compound, space group, system, method, remark, calculated band gap [eV]
LiSr₂NS, No. 123, -, PBEsol+D3, doubtful: the gap is so narrow that the bands may be crossed or inverted, 0.1
Lu₅ScWO₁₂, No. 1, fixed YLu₅WO₁₂ cell, HSE12+SOC, -, 4.9